Simulation summary

With HSE03, we obtain for Al<sub>2</sub>SbP (No. 8) (remark: doubtful: it includes the strain energy of another functional's geometry) an energy of mixing from AlP and AlSb in the F-43m structure of 46.48 meV/atom.